{"formula": "cubic InN", "case": "under biaxial strain of -1% in the (001) plane", "xc": "PET-OMat-S (machine-learned potential)", "energy relative to the unstrained cell [meV/atom]": 1.482, "mean in-plane stress, positive in tension [GPa]": -1.478}
{"formula": "Nb2Al2Pb3BaO12", "sg": "I4mm", "xc": "r2SCAN", "density [g/cm³]": 7.974, "mean distance to the nearest neighbour [Å]": 2.094, "lattice constant a [Å]": 5.612, "lattice constant c [Å]": 15.75, "mean distance from the Pb site to its 12 nearest neighbours [Å]": 2.807}
{"formula": "Ni3CuFe8", "sg": "P-3m1", "xc": "SevenNet-0 (machine-learned potential)", "bulk modulus [GPa]": 85}
{"formula": "W2CoPtP2", "sg": "Pmn21", "case": "-0.5% biaxial strain in the (001) plane", "xc": "PBE", "lattice constant a [Å]": 3.943, "lattice constant b [Å]": 5.793, "lattice constant c [Å]": 7.070, "density [g/cm³]": 14.06, "mean distance to the nearest neighbour [Å]": 2.255, "shortest distance from Co to its first shell of neighbours [Å]": 2.168}
{"formula": "Ca4PSbO", "sg": "I4mm", "xc": "PBEsol", "volume [Å³/atom]": 23.3}
{"formula": "ordered W0.25Mo0.75S2", "sg": "Pmm2", "case": "under biaxial strain of +1.6% in the (001) plane", "xc": "PET-OMat-S+D3(BJ) (machine-learned potential)", "energy relative to the unstrained cell [meV/atom]": 3.698, "mean in-plane stress, positive in tension [GPa]": 1.998}
{"formula": "Pb3Ge2S5", "sg": "R-3m", "xc": "PET-OMat-S (machine-learned potential)", "lowest optical phonon at the zone centre (negative if imaginary) [cm⁻¹]": -89.38}
{"formula": "Fe5Mn3", "sg": "Im-3m", "xc": "rSCAN", "density of states within about 0.2 eV of the Fermi level [states/eV per atom]": 0.914, "spin polarisation near the Fermi level [%]": 46.29, "largest spin moment on one atom [μB]": 2.309}
{"formula": "Mo2CSi", "sg": "R-3m", "xc": "PET-MAD-S 1.6 (machine-learned potential)", "elastic constant C44 [GPa]": 123.1, "Poisson's ratio (Hill average)": 0.345, "longitudinal speed of sound in a polycrystal [km/s]": 6.320, "transverse speed of sound in a polycrystal [km/s]": 3.077, "elastic Debye temperature [K]": 440.9}
{"formula": "Ga3SbAs2", "sg": "I-4m2", "xc": "LDA", "remark": "doubtful: so small a gap may close between the k-points", "calculated band gap [eV]": 0.05}
{"formula": "TiO2", "sg": "P6222", "case": "-1% biaxial strain in the (10-10) plane", "xc": "PBE", "energy relative to the unstrained cell [meV/atom]": 1.223, "mean in-plane stress, positive in tension [GPa]": -0.865}
{"formula": "NiCoFe2", "sg": "P4/mmm", "case": "under biaxial strain of +0.5% in the (001) plane", "xc": "LDA", "strain normal to the (001) plane [%]": -0.514}